Compound, Space group, Case, Functional, Result
WAl₂₀Y₁₁O₄₈, #22, -, HSE06, calculated least direct gap 2.25 eV
TcVHf(112) surface, #74, -, r2SCAN, surface energy 2.91 J/m²
GaCo₃GdB, #191, -, r2SCAN, magnetic moment 0.92 μB per atom
RhPb₁₅K₈Cs₈Cl₄₈, #2, -, r2SCAN+rVV10, bulk modulus 21 GPa
La₂NaSe₃, #164, -, r2SCAN+rVV10, shear modulus 27 GPa; Young's modulus 68 GPa
CuBaO₂, #63, -, r2SCAN, density 5.87 g/cm³; energy above competing phases -26 meV/atom; cohesive energy 4.77 eV/atom
Zr₄CuTe₈, #216, -, r2SCAN, shear modulus 20 GPa; Young's modulus 53 GPa
RuIr2, P-3m1, (01-11) surface, r2SCAN, surface energy 2.60 J/m²